At the r2SCAN+rVV10 level, KGeSb (Pnma) shows a bulk modulus K of 14 GPa.